Calculated properties

DFT (LDA) gives SiGe3S4Se4 (P1, triclinic) an alloy formation enthalpy from the Pc parent compounds GeSSe and SiSSe of -9.025 meV per atom.